When orthorhombic PbMgO2 (Amm2, #38) is calculated with GGA-PBEsol, the hole mass (harmonic mean over directions) is 0.719 m_e.